Calculated properties

formula, system, method, result
"transition state 2 of the aqueous-phase Ti(OH)₃-OTi(OH)₃ + H₃PO₄ reaction (Ti–O scission, cluster model of TiO₂)", "3 further explicit waters, etchant at 1 mol/L, a path on which the metal first binds the new group; at this point: Ti-O forms", B3LYP-D4/C-PCM, d(Ti–O) for the bond to the leaving group 1.792 Å; magnitude of the imaginary vibrational frequency 65 cm⁻¹; d(Ti–O) of the forming bond 3.010 Å; attack angle relative to the bond to the leaving group 85 °
gaseous Ti(OtBu)⁺, "triplet, rearranged, cation of: (tert-butoxo)titanium", ωB97X-D3(BJ), d(Ti–O) 1.802 Å
gaseous Ti(OMe)2⁺, "doublet, cation of: dimethoxotitanium", ωB97X-D3(BJ), distance from the titanium centre to a ligand oxygen atom 1.744 Å; O–Ti–O interatomic angle 136 °